{"formula": "CH₃CH₂I adsorbed on Cl-precovered Ir(111) with 7.8 Cl atoms per nm²", "case": "lateral cell area: 1.03 nm²", "xc": "rev-vdW-DF2", "remark": "the search may have missed a lower arrangement of the layer", "shortest interfacial I–Ir bond, adsorbate I to surface Ir [Å]": 2.69, "longest carbon-hydrogen bond length in the adsorbate [Å]": 1.10, "C–C bond length in the adsorbate [Å]": 1.51, "C–I bond length in the adsorbate [Å]": 2.20}